{"compound": "β-phase Si₃N₄ (0001) surface with areal densities of 6.0 NH₂/nm² and 6.0 NH/nm²", "system": "band of the N-C stretch of CH3 bonded to N (mixed with the N-C stretch of CH2 bonded to C and N; C-C stretch of CH3 bonded to C; the higher in wavenumber of 2 such; one mode per cell) at the reacting site before the step N-Hf(NH2)(NEtMe)2* + NH3 → N-Hf(NH2)2(NEtMe)* + HNEtMe (earlier: Hf(NEtMe)4 binds at N-H and loses NEtMe as HNEtMe, then NH3 replaces the grafted group's NEtMe with NH2, releasing HNEtMe), cell covering 1.5 square nanometres", "method": "r2SCAN+rVV10", "average length of the bonds undergoing the stretching vibration [Å]": 1.451, "Cartesian harmonic force constant k coupling the two atoms along their bond [eV/Å²]": 19.5, "fraction of the band's vibrational character from the assigned motion [%]": 37}